First-principles data

We ran PBE on PdPtGe2 [Pmn21] (remark: doubtful: it includes the strain energy of another functional's geometry) and found that its formation energy referenced to the Pnma phases of PtGe and PdGe is -11.32 meV per atom.